| Formula | Symmetry | Functional | Mass density [g/cm³] | ⟨d<sub>NN</sub>⟩ [angstrom] | Sb–neighbour distance averaged over the 8 closest atoms [angstrom] | As–neighbour distance averaged over the 8 closest atoms [angstrom] |
|---|---|---|---|---|---|---|
| Li<sub>6</sub>SbAs | P4/mmm | PBEsol | 3.176 | 2.702 | 2.774 | 2.677 |